DFT results

Crystal, System, Theory, Remark, Result
pristine iridium (111) substrate, "Cl atom (in Cl3W; bonded to W) of the adsorbed product of the step WCl4* → WCl3* + Cl* (earlier: WCl5 dissociates at its bond to Cl), surface concentration Γ = 0.98 nm⁻²", r2SCAN ΔSCF on r2SCAN+rVV10 geometries, not checked against measurements; the product may have lower forms, "Cl 2p3/2 BE shift, initial-state part (adsorbate-free surface WF added, reference: Cl bonded to H in gas-phase HCl) -0.39 eV"
clean GaAs(110) slab, "Cl atom (in Cl3Ti; bonded to Ti; one of 3 alike) of the adsorbed product of the step TiCl4 → TiCl3* + Cl*, surface concentration Γ = 0.74 nm⁻²", r2SCAN ΔSCF on r2SCAN+rVV10 geometries, not checked against measurements; the product may have lower forms, initial-state contribution to the chlorine 2p3/2 chemical shift from chlorine bonded to titanium in TiCl4 vapour 0.32 eV
"Mo(110), with half a layer of O in threefold hollows (2×1)", "Cl atom (bonded to W, and to 2 Mo of the surface) of intact adsorbed WCl5, coverage 0.89 per nm²", r2SCAN ΔSCF on r2SCAN+rVV10 geometries, "not checked against measurements; partly dissociated, with a bond stretched by over 18%; at best metastable, as a reacted form is lower", "Cl 2p3/2 BE shift, initial-state part (adsorbate-free surface WF added, reference: Cl bonded to H in gas-phase HCl) 0.63 eV"